HSE06 hybrid DFT gives the (110) surface of MgGa2 [I4/mmm] (10.7 Å film) (remark: doubtful: it includes the strain energy of another functional's geometry) a γ_surf of 0.59 J/m².
r²SCAN+rVV10 gives rhodium platinum germanide (RhPtGe2) [Pmn2_1] a density of electronic states g(E) within roughly 0.4 eV on either side of the Fermi level of 0.212 states/eV per atom.
DFT-LDA predicts that the (110) facet of ruthenium rhodium aluminum silicide (RuRhAlSi) [F-43m] (4.2 Å slab) (remark: doubtful) has a density of electronic states g(E) within roughly 0.2 eV on either side of the Fermi level of 0.749 states/eV per atom.
r2SCAN meta-GGA gives the (001) facet of intermetallic Ag3Al [C2/c] (7.0 Å slab) a γ_surf of 0.91 J/m².
PET-MAD-S 1.6 (machine-learned potential) gives Zn substituting for In (next to 4 As) in In3Ga2As2Sb3 [F222] (1 in 9) a substitutional energy of 0.38 eV.
rev-vdW-DF2 gives intermetallic MgHf12In3 [P4/mmm] a density of electronic states g(E) within roughly 0.4 eV on either side of the Fermi level of 0.861 states/eV per atom.
HISS gives the (100) surface of GdCuOSe [P4/nmm] (3.9 Å film) an EA of 2.72 eV.
r2SCAN meta-GGA predicts that a N-on-C substitution (N_C) in ZnTi4GeC2 [P-6m2] (1 out of 8) has a density of electronic states g(E) within roughly 0.4 eV on either side of the Fermi level of 0.451 states/eV per atom.